{"compound": "(001)-oriented Mn6Co5Pt surface", "space_group": "No. 71", "system": "t_film = 18.2 Å", "method": "r²SCAN", "mean distance to the nearest neighbour [Å]": 2.471, "distance between the film's outermost nuclei [Å]": 16.50, "shortest distance between two atoms [Å]": 2.445}